First-principles data

single gas-phase pair of neutral Zn and Y atoms, lowest state found, referenced to the free atoms / scalar-relativistic CCSD(T) (remark: not checked against measurements) / interaction energy ΔE_int at 1.5 Å 18.05 eV / interaction energy ΔE_int at 1.6 Å 12.77 eV / interaction energy ΔE_int at 2 Å 3.414 eV / interaction energy ΔE_int at 2.2 Å 1.769 eV / interaction energy ΔE_int at 2.6 Å 0.247 eV / interaction energy ΔE_int at 2.8 Å -0.008 eV
Mg1 O1, gold substitutional on magnesium (Au_Mg) / r²SCAN with HSE06 band edges (remark: spin-orbit coupling matters here, and is left out; less sure for a partly filled d or f shell; the host's gap may be too narrow; this method missed its lab check) / ε(+2/+1) − Ev 1.42 eV / Ec − ε(+2/+1) 5.12 eV / ε(+1/0) − Ev 2.61 eV / Ec − ε(+1/0) 3.93 eV / ε(0/−1) − Ev 3.58 eV / Ec − ε(0/−1) 2.96 eV
beta-Si3N4 in P63/m, C on Si's site next to a vacancy of N, charge 0, spin 1/2, on the N site with 3 Si at a mean 1.73 Å, about Cs symmetry, nucleus: Si with 3 N at 1.75 to 1.77 Å, 3.28 Å from the atom with the most spin / PBEsol on HSE06 geometries / atomic spin population (Voronoi partitioning) 0.016 electrons
a-In–Ga–Zn–O with cation ratio In:Ga:Zn = 4:1:1, O atom (bonded to 3 In and 1 Zn; 3.69 Å from the defect) at an O vacancy (charge 0; the missing O was bonded to 4 In; nearest metals In at 1.7 Å, In at 1.9 Å, In at 2.4 Å, In at 2.7 Å and In at 3.5 Å) / DFT-r2SCAN (remark: not checked against measurements; a learned potential made the glass; with the core hole its sign may differ) / O 1s binding energy shift without final-state effects, relative to the O average in the defect-free film 0.07 eV / O 1s binding energy shift in the initial-state approximation, relative to the same atom without the defect 0.26 eV
CaF2(111), ligand transfer F* + Si(CH3)4 → CH3* + SiF(CH3)3, which hands CH3 to a top Ca atom (originally bonded to 7 F), 1.52 nm² cell / HSE06-D3(BJ)//r²SCAN+rVV10 (remark: not checked against measurements) / binding energy of the reactant on the surface before reaction (negative if bound) -0.47 eV / reaction energy from the separated reactants to the separated products 1.50 eV / energy of reaction from the isolated reactants to the adsorbed products, without desorption 0.94 eV / product desorption energy 0.56 eV
gas-phase dissociative electron attachment e⁻ + SnMeCl → SnMe + Cl⁻ / ωB97M-V//ωB97X-D3(BJ) (remark: not checked against measurements) / thermodynamic threshold energy at 0 K 0.41 eV
amorphous In-Ga-Zn oxide (In:Ga:Zn = 3:1:2), Zn atom (bonded to 4 O at 1.88 to 2.05 Å), defect-free, quenched sample 2 / LAK on r²SCAN geometries (remark: such values missed their lab check; a learned potential made the glass) / ⁶⁷Zn quadrupolar coupling constant C_Q -22.2 MHz
cubic Si in Fd-3m, cubic, O interstitial at the perfect screw (0°) dislocation, Burgers vector 1/2⟨110⟩, line along ⟨110⟩, core structure: glide set, reconstructed with a double period, one defect per 15.4 Å of line / DFT-r2SCAN (remark: this method missed its lab check; the clean core has a lower form, which was corrected for) / defect–dislocation interaction energy, attraction counted as positive, Fermi energy 0.21 eV above the valence band edge 1.35 eV / defect–dislocation interaction energy, attraction counted as positive, Fermi energy 0.57 eV above the valence band edge 1.35 eV
a-In–Ga–Zn–O with cation ratio In:Ga:Zn = 1:1:2, O atom (bonded to 1 In and 2 Ga; 3.66 Å from the defect) at interstitial H (charge -1; as a hydroxyl; nearest metals Ga at 2.4 Å, In at 2.6 Å, Zn at 2.9 Å, Ga at 3.1 Å and Ga at 3.3 Å) / HSE06 on r²SCAN geometries (remark: such values missed their lab check; a learned potential made the glass; metals trap two of the electrons, and in HSE06 such forms are almost never as stable as charge +1; includes a lasting rearrangement of the glass) / ¹⁷O C_Q 5.79 MHz
single gas-phase pair of neutral Ca and Fe atoms, lowest state found, referenced to the free atoms / scalar-relativistic Hartree-Fock (remark: not checked against measurements) / interaction energy ΔE_int at 0.5 Å 997.2 eV / interaction energy ΔE_int at 0.6 Å 537.7 eV / interaction energy ΔE_int at 0.7 Å 293.9 eV / interaction energy ΔE_int at 0.8 Å 171.5 eV / interaction energy ΔE_int at 0.9 Å 106.3 eV / interaction energy ΔE_int at 1 Å 69.60 eV
oxygen vacancy in amorphous indium–gallium–zinc oxide (In:Ga:Zn atomic ratio 1:3:6), averaged across samples / HISS + transition-state theory with r²SCAN prefactors (remark: a learned potential made the glass; not checked against measurements) / Arrhenius Ea of defect diffusivity D, charge +2, 100–400 °C 1.71 eV
SiO2 (amorphous, 4.1 surface OH per nm²), Si atom (in ClH2OSi; bonded to H, O and Cl, and to O of the surface) of the adsorbed product of the step O-SiHCl2* + H2O → O-SiHCl(OH)* + HCl (earlier: SiHCl3 binds at O-H and loses Cl as HCl), coverage = 0.69/nm2 / r²SCAN on r²SCAN+rVV10 geometries (remark: one small patch, and a learned potential made the glass; the surface is metastable, as it has a lower form; the product may have lower forms) / net Bader charge of the silicon atom in the ground state 3.01 e / QTAIM charge of Si in the presence of the core hole, including the hole's charge 2.76 e / increase in the adsorbate's Bader electron population with the core hole (an overestimate of the charge transfer) 0.24